First-principles data

1. interstitial H near the interface of SiO2 on 4H-SiC(11-20), 4.3 Å into the amorphous SiO2 from interface 1, bonded to 1 O at charge +1, bonded to 1 Si at charge -1: HISS (remark: one site in one model; its rebonding leaves an atom further out short of a bond; the H stays a proton, with its electrons on the stack's own atoms; not converged with the cell's size; the same calculation in HSE06 missed its lab check) effective correlation energy U (charge 0) -0.50 eV
2. indium substituting for hafnium near the interface of amorphous HfO2 on amorphous In3GaZn2O8, d = 1.2 Å from interface 2 into a-HfO2, local coordination 6 × O: TASK (remark: one site in one model; involves a charge at which the stack's own anions bond to each other; the same calculation in HSE06 missed its lab check) effective correlation energy U (charge 0) -0.29 eV
3. V_Al near the Si3N4/Al0.25Ga0.75N interface on the polar faces of Al0.25Ga0.75N, 1.4 Å into Al0.25Ga0.75N from interface 2, N-face Al0.25Ga0.75N (000-1) / Si3N4, 4-fold N coordination: HSE06 hybrid DFT (remark: one site in one model; includes a wider rearrangement of the stack; this method missed its lab check) effective correlation energy U (charge +2) -0.12 eV
4. single arsenic vacancy near the interface of fully strained Al0.25Ga0.75As on (001)-oriented GaAs, 6.4 Å inside the GaAs layer from interface no. 1, 4-fold Ga coordination: r2SCAN meta-GGA (remark: one site in one model; the defect moves or rebonds away from this site; not converged with the cell's size; the same calculation in HSE06 missed its lab check) effective correlation energy U (charge -1) 0.33 eV, effective correlation energy U (charge -2) -0.24 eV
5. single arsenic vacancy near the interface of fully strained In0.5Al0.5As on (001)-oriented In0.5Ga0.5As, In0.5Ga0.5As side of interface 1, d = 6.6 Å, NN = 2 Ga + 2 In: HISS (remark: one site in one model; not converged with the cell's size; the same calculation in HSE06 missed its lab check) effective correlation energy U (charge 0) -0.04 eV, effective correlation energy U (charge -1) 0.48 eV
6. O_i near the SiO2/Si3N4 interface, host a-Si3N4, depth from interface 2: 1.4 Å, bonded neighbors: 2 Si at q = +2, 2 Si at q = -2: HISS (remark: one site in one model; includes a wider rearrangement of the stack; its depth differs with its charge; the same calculation in HSE06 missed its lab check) effective correlation energy U (charge 0) 1.88 eV
7. interstitial Si near the interface of Si4O5N2 on Si(001), 4.4 Å into the amorphous Si4O5N2 from interface 1, bonded to 1 N + 1 O at charge +2, bonded to 1 H + 1 N + 1 O + 1 Si at charge 0: HISS (remark: one site in one model; the defect moves or rebonds away from this site; the same calculation in HSE06 missed its lab check) effective correlation energy U (charge +1) -0.92 eV
8. oxygen vacancy close to the interface between amorphous SiO2 and (-201) β-Ga2O3, 1.2 Å into the β-Ga2O3 from interface 2, at a site bonded to 3 Ga + 1 Si: r2SCAN meta-GGA (remark: one site in one model; not converged with the cell's size; the same calculation in HSE06 missed its lab check) effective correlation energy U (charge +1) -0.83 eV
9. N_O in amorphous In-Ga-Zn-O (In:Ga:Zn = 1:2:1), at an O site with original bond lengths of 1.82 and 1.87 Å (Ga–O) and 2.08 Å (In–O): HSE06 (relaxed in HSE06) (remark: a learned potential made the glass; not checked against measurements, and a related check on crystals missed; one site in one model; includes a lasting rearrangement of the glass) effective correlation energy U 0.64 eV
10. a Ga vacancy near the interface of SiO2 on GaN(1-100), 3.4 Å into the GaN from interface 2, at a site bonded to 4 N: HISS (remark: one site in one model; a broken-symmetry spin state; the same calculation in HSE06 missed its lab check) effective correlation energy U (charge 0) 0.38 eV
11. interstitial O near the interface of amorphous Al2O3 on amorphous InGa3Zn2O8, 0.2 Å into the amorphous Al2O3 from interface 1, bonded to 1 Ga + 1 O at charge +1, bonded to 2 Ga + 1 Zn at charge -2: TASK (remark: one site in one model; its depth differs with its charge; the same calculation in HSE06 missed its lab check) effective correlation energy U (charge 0) 0.22 eV, effective correlation energy U (charge -1) -0.21 eV
12. N on O's site near the interface of amorphous HfO2 on amorphous InGa3Zn2O8, 5.5 Å into the amorphous HfO2 from interface 1, at a site bonded to 4 Hf: HSE06 hybrid DFT (remark: one site in one model; includes a wider rearrangement of the stack; this method missed its lab check) effective correlation energy U (charge +2) 0.90 eV, effective correlation energy U (charge +1) -0.51 eV, effective correlation energy U (charge 0) -0.04 eV